DFT results

Si [Fd-3m], Cu_i at the 90° Shockley partial, Burgers vector 1/6⟨112⟩, line along ⟨110⟩, glide plane (111), core structure: glide set, with the double-period reconstruction, one defect per 15.4 Å of line | r²SCAN (remark: this method missed its lab check) | defect–dislocation interaction energy, attraction counted as positive, Fermi energy 0.07 eV above the valence band edge 0.39 eV | defect–dislocation interaction energy, attraction counted as positive, Fermi energy 0.59 eV above the valence band edge 0.39 eV